optB88-vdW//r2SCAN+rVV10 gives the reaction O-H* + LaCp3 → O-La(C5H5)2* + CpH (LaCp3 = tris(cyclopentadienyl)lanthanum) on amorphous HfO₂ with 6.7×10¹⁴ OH/cm² (1.19 nm² cell) (remark: not checked against measurements; one patch of a glass that a learned potential made) a reaction energy from the separated reactants to the adsorbed products of -2.00 eV, a net reaction energy with reactants and products at infinite separation of -1.42 eV and an energy required to desorb the gaseous product of 0.57 eV.
optB88-vdW//r2SCAN+rVV10 gives the reaction CoCp2 → C10H9Co* + H* (by C-H scission; CoCp2 = bis(cyclopentadienyl)cobalt) at a full inhibitor layer of (dimethylamino)trimethylsilane (bound by SiMe3(NMe2) → SiC5H14N* + ½ H2; 1.9 per nm²) on bare Ru(0001) (1.57 nm² cell) (remark: not checked against measurements; the inhibitors move aside, over an unknown barrier) a reaction energy from the separated reactants to the adsorbed products of -0.98 eV.
transition-state theory on rev-vdW-DF2//r2SCAN+rVV10 predicts that the reaction [C2H3O2]* + Mo(PhEt)2 → [C2H3O2]Mo(PhEt)* + PhEt (Mo(PhEt)2 = bis(ethylbenzene)molybdenum) at a full inhibitor layer of acetic acid (bound by AcOH + OH* → C2H3O2* + H2O; 3.4 per nm²), less one molecule per cell, on amorphous SiO2 with 4.1 OH per nm² (1.45 nm² cell, gas at 10 Pa) (remark: not checked against measurements; a structure isn't fully relaxed; from a constrained structure, not a true saddle; one patch of a glass that a learned potential made; the constraint may raise the top; the products lie above the transition state; the separated products may be too high; the slab has a lower form; with estimated vibrations) has a log10 of the site-normalized net reaction rate in s⁻¹ at 150 °C, with competing channels neglected of -15.4, a log10 of the site-normalized net reaction rate in s⁻¹ at 250 °C, with competing channels neglected of -12.8 and a log10 of the site-normalized net reaction rate in s⁻¹ at 350 °C, with competing channels neglected of -11.0.
rev-vdW-DF2//r2SCAN+rVV10 gives the reaction Ge-H* + MoO2Cl2 → Ge-MoO2Cl* + HCl on Si₀.₅Ge₀.₅(100) whose mixed Si-Ge dimers bear OH on Si and H on Ge, on alternating sides of the row (1.22 nm² cell) (remark: r2SCAN+rVV10 missed its lab check on barriers; a lower path may exist; one random arrangement of the alloy) an apparent barrier (transition state vs. separated reactants) of 0.30 eV.